DFT results

ordered Sr0.5Ca0.5N in C2/m
functional: r2SCAN meta-GGA
net magnetic moment μ: 0.00 Bohr magnetons per atom

Al10Ge2O19 in Cmc21
functional: r2SCAN meta-GGA
bulk modulus B: 152 GPa

intermetallic Mg3InGa7 in Cmcm
functional: r2SCAN meta-GGA
(ρλ)_max (worst transport axis): 30.1 ×10⁻¹⁶ Ω m²

intermetallic ScNiGa2 in Cmcm
functional: r2SCAN meta-GGA
Sc-site V_zz: -2.14 ×10²¹ V/m²
electric field gradient asymmetry η at the scandium nucleus: 0.80
magnitude of e²qQ/h at the Sc site: 11.4 MHz
highest NQR transition frequency for Sc: 2.27 MHz
Ni-site V_zz: 2.84 ×10²¹ V/m²
electric field gradient asymmetry η at the nickel nucleus: 0.44